Simulation summary

Al<sub>8</sub>Mg (I4/mmm) / GGA-PBEsol (remark: without LO-TO splitting) / ω<sub>max</sub>(Γ) 292 cm⁻¹
SnGeCO<sub>6</sub> (P312) / SOGGA11 (remark: without LO-TO splitting) / ω<sub>max</sub>(Γ) 820 cm⁻¹
Ag3H2F (I4/mmm) / HSE (remark: without LO-TO splitting) / ω<sub>max</sub>(Γ) 1632 cm⁻¹
Cu<sub>3</sub>SrBa<sub>2</sub>O<sub>6</sub> (C2/m), +2.4% equibiaxial strain in (100), other strain components zero / PET-OMAD-S (machine-learned potential) (remark: without LO-TO splitting) / ω<sub>max</sub>(Γ) 384 cm⁻¹
YCuHfS4 (Imma) / GGA-PBEsol (remark: without LO-TO splitting) / ω<sub>max</sub>(Γ) 362 cm⁻¹
L10 PtFe, 3 GPa / r²SCAN (remark: without LO-TO splitting) / ω<sub>max</sub>(Γ) 247 cm⁻¹
K2PbI4 (C2/m) / GGA-PBEsol (remark: without LO-TO splitting) / ω<sub>max</sub>(Γ) 115 cm⁻¹
Ga<sub>6</sub>Ca<sub>4</sub>O<sub>13</sub> (I-43m), at the lattice parameters of Ca<sub>4</sub>Al<sub>6</sub>O<sub>13</sub> / r²SCAN (remark: without LO-TO splitting) / ω<sub>max</sub>(Γ) 790 cm⁻¹
K<sub>4</sub>RbCsTe<sub>2</sub>H<sub>2</sub> (I4/mmm), -4.5% [110] uniaxial strain, lateral dimensions fixed / GGA-PBEsol (remark: without LO-TO splitting) / ω<sub>max</sub>(Γ) 853 cm⁻¹
PbCs<sub>2</sub>Cl<sub>3</sub>I (I4mm) / GGA-PBEsol (remark: without LO-TO splitting) / ω<sub>max</sub>(Γ) 173 cm⁻¹
RuGe2 (C2/m), +1% uniaxial strain along [100] / PET-MAD-S 1.6 (machine-learned potential) (remark: without LO-TO splitting) / ω<sub>max</sub>(Γ) 308 cm⁻¹
Al<sub>2</sub>Ga<sub>3</sub>P<sub>5</sub> (R3m) / GGA-PBEsol (remark: without LO-TO splitting) / ω<sub>max</sub>(Γ) 462 cm⁻¹
AlIn<sub>2</sub>AsSb<sub>2</sub> (P3m1) / N12 (remark: without LO-TO splitting) / ω<sub>max</sub>(Γ) 354 cm⁻¹
GaBeB (F-43m) / HISS (remark: without LO-TO splitting) / ω<sub>max</sub>(Γ) 474 cm⁻¹
AlCuTe<sub>2</sub> (I-42d), -2.4% equibiaxial strain in (001), other strain components zero / GGA-PBEsol (remark: without LO-TO splitting) / ω<sub>max</sub>(Γ) 338 cm⁻¹
CrB<sub>4</sub> (Immm), (001) in-plane biaxial strain of -1.6% / GGA-PBEsol (remark: without LO-TO splitting) / ω<sub>max</sub>(Γ) 979 cm⁻¹
SnNbSSe<sub>3</sub> (P3m1) / r²SCAN+rVV10 (remark: without LO-TO splitting) / ω<sub>max</sub>(Γ) 332 cm⁻¹
SnSrK<sub>2</sub>S<sub>4</sub> (I-42m) / r²SCAN+D3(BJ) (remark: without LO-TO splitting) / ω<sub>max</sub>(Γ) 334 cm⁻¹
ZrAg<sub>2</sub>Cl<sub>6</sub> (R-3), (0001) in-plane biaxial strain of -1% / PET-MAD-S 1.6+D3(BJ) (machine-learned potential) (remark: without LO-TO splitting) / ω<sub>max</sub>(Γ) 323 cm⁻¹
KLaHgBr6 (P312), at 1 GPa / GGA-PBEsol (remark: without LO-TO splitting) / ω<sub>max</sub>(Γ) 170 cm⁻¹
BaB<sub>2</sub>C<sub>2</sub> (I4/mcm) / r²SCAN (remark: without LO-TO splitting) / ω<sub>max</sub>(Γ) 1224 cm⁻¹
TaHf<sub>2</sub>Se<sub>4</sub>Te<sub>2</sub> (P3m1), uniaxial [1-100] strain of +1% / rVV10 (remark: without LO-TO splitting) / ω<sub>max</sub>(Γ) 216 cm⁻¹
HfY<sub>2</sub>MgO<sub>6</sub> (R-3), at the lattice parameters of MgLa<sub>2</sub>HfO<sub>6</sub> / HSE (remark: without LO-TO splitting) / ω<sub>max</sub>(Γ) 661 cm⁻¹
HgBe7S5Se3 (P3m1) / PET-OMat-S+D3(BJ) (machine-learned potential) (remark: without LO-TO splitting) / ω<sub>max</sub>(Γ) 654 cm⁻¹